| crystal | case | method | remark | result |
|---|---|---|---|---|
| Mo(CH3)F5* + H* → MoF5* + CH4* step on the (321) surface of Mo | - | optB88-vdW//rev-vdW-DF2 | this method puts whole depositions too far uphill | reaction energy with each species adsorbed separately -0.76 eV |
| the reaction Ru(Me-amd)2(CO)2* → Ru(Me-amd)2(CO)* + CO* on Ru(10-15) | Me-amd: N,N'-dimethylacetamidinate | r2SCAN+rVV10//rev-vdW-DF2 | this method puts whole depositions too far uphill | reaction energy with each species adsorbed separately -1.11 eV |
| the reaction SiH2F* → SiHF* + H* on Si-terminated C54-TiSi2(111) | - | rev-vdW-DF2 | not checked against measurements | reaction energy with each species adsorbed separately -0.30 eV |
| amorphous SiO2 (densified) | reaction Si-O + H2O → Si-OH + H-O of one molecule with one Si-O bond, scission of a representative 1.61 Å bond, with 4 O around the attacked silicon and 2 Si subtending 143° at the leaving oxygen | r2SCAN on r2SCAN+rVV10 geometries | the same calculation in r2SCAN+rVV10 missed its lab check on reaction energies; the glass is a bond-switching model | reaction energy ΔE referenced to the isolated molecule and the bare glass, negative if favorable 1.13 eV |
| amorphous hydrogenated silicon carbonitride (a-SiCN:H) containing 21 at.% hydrogen (Si46N32C26H28 model) | reaction Si-C + H2O → Si-OH + H-C of one molecule with one Si-C bond, at one 1.92 Å bond picked for a low transition state, with the attacked Si bonded to 1 H, 1 N and 2 C, and the leaving C to 1 H and 3 Si at angles of 97°, 112° and 133° to the bond | rev-vdW-DF2 on r2SCAN+rVV10 geometries | the same calculation in r2SCAN+rVV10 missed its lab check on reaction energies; the glass is a bond-switching model; this glass's gap and easiest reactions may be those of defects | reaction energy ΔE referenced to the isolated molecule and the bare glass, negative if favorable -0.99 eV |
| reaction (EtCp)* → cyclo[C(CHCH3)CHCHCHCH]* + H* on Ni/Si-terminated NiSi(111) | - | r2SCAN+rVV10//rev-vdW-DF2 | not checked against measurements | reaction energy with each species adsorbed separately 0.09 eV |
| clean W(110) | reaction FC6H4NH2 → C6H5FN* + H* (by C-H scission), cell footprint 1.13 nm² | rev-vdW-DF2//r2SCAN+rVV10 | not checked against measurements | reaction energy with the products still adsorbed, referenced to the separated reactants -3.15 eV |
| amorphous HfO2 with 6.7 OH per 100 Å² of surface | reaction [I]* + HfCp(NMe2)3 → NMe2* + [I]Hf(C5H5)(NMe2)2 (HfCp(NMe2)3 = (cyclopentadienyl)tris(dimethylamido)hafnium) at a full inhibitor layer of iodoethane (bound by EtI → C2H5* + I*; 1.7 per nm²), cell footprint 1.19 nm² | rev-vdW-DF2//r2SCAN+rVV10 | not checked against measurements; one patch of a glass that a learned potential made | reaction energy with the products still adsorbed, referenced to the separated reactants -0.79 eV |